First-principles data

the Si(CH2SiH3)(OH)2–NHSiH3 molecule in water (before any attack on the bond shown by the dash) was studied in ωB97M-V/SMD//B3LYP-D4, where its Si(central)–N(leaving) Wiberg index equals 0.77, its intrinsic atomic orbital partial charge on the central silicon atom equals 1.80 e, its IAO-derived partial atomic charge on the N being displaced equals -1.21 e, its highest occupied molecular orbital (HOMO) energy equals -9.756 eV and its ε_LUMO (orbital may be diffuse) equals 0.785 eV.